## fluorinated rutile SnO2(110) (9.3 F/nm²), reaction Sn* + 4 F* + CO(g) → Sn vacancy + SnF4(CO)(g) at a top Sn atom (originally bonded to 5 O and 1 F), 1.29 nm² supercell
RPBE//r2SCAN+rVV10 results
remark: not checked against measurements; sensitive to the slab's thickness
overall reaction energy per removed atom: 2.58 eV

## LaCl3 bulk (P63/m), etch reaction LaCl3(s) + 2 N2H4(g) → LaCl3(N2H4)2(g)
RPBE//r2SCAN+rVV10 results
remark: only r2SCAN+rVV10 has a lab check's verdict
overall reaction energy per removed atom: -0.15 eV

## bare (0001) face of alpha-phase Al2O3, reaction Al* + 3 HCl(g) + 2 PEt3(g) → Al vacancy holding 3 H + AlCl3(PEt3)2(g) at a top Al atom (originally bonded to 3 O), 1.37 nm² supercell
r2SCAN+rVV10 results
remark: not checked against measurements
overall reaction energy per removed atom: -3.90 eV

## bulk MgO (Fm-3m), etch reaction MgO(s) + 2 HCl(g) + 2 N2H4(g) → MgCl2(N2H4)2(g) + H2O(g)
rev-vdW-DF2//r2SCAN+rVV10 results
remark: only r2SCAN+rVV10 has a lab check's verdict
overall reaction energy per removed atom: -1.22 eV

## bulk ScF3 (Pm-3m), etch reaction ScF3(s) + Htfac(g) → ScF2(tfac)(g) + HF(g) (tfac = trifluoroacetylacetonate)
ωB97M-V//r2SCAN+rVV10 results
remark: only r2SCAN+rVV10 has a lab check's verdict
overall reaction energy per removed atom: 2.91 eV

## bulk CdF2 (Fm-3m), etch reaction CdF2(s) + H2(g) → CdHF(g) + HF(g)
ωB97M-V//r2SCAN+rVV10 results
remark: only r2SCAN+rVV10 has a lab check's verdict
overall reaction energy per removed atom: 3.10 eV

## BaF2 bulk (Fm-3m), etch reaction BaF2(s) + TMEDA(g) → BaF2(TMEDA)(g) (TMEDA = tetramethylethylenediamine)
RPBE//r2SCAN+rVV10 results
remark: only r2SCAN+rVV10 has a lab check's verdict
overall reaction energy per removed atom: 2.14 eV

## glassy ZrF4, reaction Zr* + 4 F* + 3 H2(g) → Zr vacancy + ZrH3F(g) + 3 HF(g) at a top Zr atom (originally bonded to 6 F), 1.39 nm² supercell
r2SCAN+rVV10 results
remark: this method missed its lab check on which materials etch; one site of one small amorphous model
overall reaction energy per removed atom: 10.08 eV

## SnF4(001), reaction Sn* + 4 F* + DME(g) → Sn vacancy + SnF4(DME)(g) (DME = 1,2-dimethoxyethane) at a top Sn atom (originally bonded to 6 F), 1.65 nm² cell
ωB97M-V//r2SCAN+rVV10 results
remark: not checked against measurements
overall reaction energy per removed atom: 2.70 eV

## glassy HfOF2, reaction Hf* + 4 F* + 2 CO(g) → Hf vacancy + HfF4(CO)2(g) at a top Hf atom (originally bonded to 6 F), 1.39 nm² supercell
rev-vdW-DF2//r2SCAN+rVV10 results
remark: not checked against measurements; one site of one small amorphous model
overall reaction energy per removed atom: 1.75 eV

## NiCl2 bulk (R-3m), etch reaction NiCl2(s) + Hacnac(g) → NiCl(acnac)(g) + HCl(g) (acnac = 4-iminopent-2-en-2-olate)
r2SCAN+rVV10 results
remark: another spin state is close in energy
overall reaction energy per removed atom: 2.20 eV

## (01-12) surface of InF3, reaction In* + 3 F* + 2 Htfac(g) → In vacancy + InF(tfac)2(g) + 2 HF(g) (tfac = trifluoroacetylacetonate) at a top In atom (originally bonded to 6 F), 1.17 nm² supercell
HSE06-D3(BJ)//r2SCAN+rVV10 results
remark: r2SCAN+rVV10 missed its lab check on which materials etch
overall reaction energy per removed atom: 3.59 eV